First-principles data

Within LAK on r2SCAN+rVV10 geometries, WSe2 (2H polytype, P63/mmc) containing 6.7×10²⁰ Nb atoms per cm³ on 4.17% of its W lattice sites (bulk layered crystal, periodic array of neutral dopants, at the undoped r2SCAN+rVV10 lattice, no spin-orbit coupling) (remark: not checked against measurements) is found to have a number of free holes per dopant atom of 1.
Within TASK on r2SCAN geometries, As-site-doped GaAs (F-43m) with 8.1×10²⁰ C atoms per cm³ (3.7% of that sublattice) (periodic array of neutral dopants, at the undoped r2SCAN lattice, no spin-orbit coupling) (remark: not checked against measurements) is found to have a number of free holes per dopant atom of 1.
germanium (space group Fd-3m) substitutionally doped with gallium to 2.0×10²⁰ atoms/cm³ (0.463 atomic percent) (periodic array of neutral dopants, at the undoped r2SCAN lattice, no spin-orbit coupling, conduction band edge taken at L) was studied in TASK on r2SCAN geometries (remark: not checked against measurements), where its number of free holes per dopant atom equals 1.
Ge-site-doped SiGe (F-43m) with 7.3×10²⁰ Tl atoms per cm³ (3.12% of that sublattice) (ordered alloy, periodic array of neutral dopants, at the undoped r2SCAN lattice, no spin-orbit coupling) was studied in TASK on r2SCAN geometries (remark: not checked against measurements), where its number of free holes per dopant atom equals 1.
Within HSE06 on r2SCAN geometries, crystalline InAs (F-43m) containing 6.25 Cd_In impurities per hundred In sites (1.1×10²¹ cm⁻³) (periodic array of neutral dopants, at the undoped r2SCAN+rVV10 lattice, no spin-orbit coupling) (remark: not checked against measurements) is found to have a number of free holes per dopant atom of 1 and a calculated energy gap of the pure host crystal of 0.377 eV.
GaN:Be (P63mc, [Be] = 2.7×10²¹ cm⁻³, 6.25% of Ga sites) (periodic array of neutral dopants, at the undoped r2SCAN lattice, no spin-orbit coupling) was studied in LAK on r2SCAN geometries (remark: not checked against measurements), where its number of free holes per dopant atom equals 1.
P-site-doped InP (F-43m) with 6.1×10²⁰ C atoms per cm³ (3.12% of that sublattice) (periodic array of neutral dopants, at the undoped r2SCAN+rVV10 lattice, no spin-orbit coupling) was studied in LAK on r2SCAN geometries (remark: not checked against measurements), where its number of free holes per dopant atom equals 1.
Si3Ge:B (P-4m2, [B] = 1.9×10²⁰ cm⁻³, 1.56% of Ge sites) (ordered alloy, periodic array of neutral dopants, at the undoped r2SCAN lattice, no spin-orbit coupling) was studied in LAK on r2SCAN geometries (remark: not checked against measurements), where its number of free holes per dopant atom equals 1.
Within TASK on r2SCAN geometries, Si3Ge (P-4m2) with B on 3.12% of the Ge sites (3.8×10²⁰ cm⁻³) (ordered alloy, periodic array of neutral dopants, at the undoped r2SCAN lattice, no spin-orbit coupling) (remark: not checked against measurements) is found to have a number of free holes per dopant atom of 1.
B-doped 4H-SiC (P6₃mc, 1.56% of Si sites substituted, 7.6×10²⁰ cm⁻³) (periodic array of neutral dopants, site beside 4 C (hexagonal), at the undoped r2SCAN lattice, site symmetry 3m, no spin-orbit coupling) was studied in HSE06 on r2SCAN geometries (remark: not checked against measurements; another form is close in energy, and other methods may prefer it), where its number of free holes per dopant atom equals 1.
Within r²SCAN, As-site-doped InAs (F-43m) with 6.6×10²⁰ C atoms per cm³ (3.7% of that sublattice) (periodic array of neutral dopants, at the undoped r2SCAN+rVV10 lattice, no spin-orbit coupling) (remark: not checked against measurements) is found to have a number of free holes per dopant atom of 1.
Within HSE06 on r2SCAN geometries, crystalline InAs (F-43m) containing 6.25 Ge_As impurities per hundred As sites (1.1×10²¹ cm⁻³) (periodic array of neutral dopants, at the undoped r2SCAN+rVV10 lattice, no spin-orbit coupling) (remark: not checked against measurements) is found to have a number of free holes per dopant atom of 1 and a calculated energy gap of the pure host crystal of 0.382 eV.